First-principles data

1. GaCd$_2$AgSe$_2$S$_2$ (Pm): r2SCAN+rVV10 average Bader volume per Ag atom 22.2 Å³, average Bader volume per Cd atom 21.4 Å³, average Bader volume per Ga atom 14.9 Å³, average Bader volume per Se atom 31.4 Å³, average Bader volume per S atom 28.7 Å³
2. ZnCu$_4$Pd$_7$ (P$\bar{3}$m1): DFT (r2SCAN) mean ε2 over 800–2500 nm (interband only, no Drude term) 44